Within HSE06 on r2SCAN geometries, an In atom (bonded to 6 O at 2.04 to 2.44 Å) in reduced-density amorphous InGaZnO4 (ρ = 5.24 g cm⁻³) (defect-free, quenched sample 4) (remark: such values missed their lab check, which had only other elements; a learned potential made the glass; the sign means little, as η is near 1) is found to have a C_Q(¹¹⁵In) of 352 MHz.

SiMe3F adsorbed on amorphous SiO2 with 4.1 OH per nm² (coverage 0.69 per nm², intact) was studied in HSE06-D3//r2SCAN+rVV10 (remark: the same calculation in r2SCAN+rVV10 missed its lab check; one small patch, and a learned potential made the glass; the surface is metastable, as it has a lower form), where its energy of adsorption, negative when adsorption is favorable equals -0.95 eV.